We ran r²SCAN on Cu at infinite dilution in Zr<sub>4</sub>Ge<sub>3</sub> [#220] and found that its Cu solution energy E<sub>sol</sub> is 0.79 eV, its dissolution energy of copper at saturation is 0.87 eV, its relaxation volume of the Cu solute is -1.4 Å³ and its excess of the dissolution enthalpy at saturation over its element-referenced value is 0.07 eV.
When Sc<sub>2</sub>IrO<sub>6</sub> [#136] is calculated with r²SCAN, the magnetic moment is 0.00 Bohr magnetons per atom.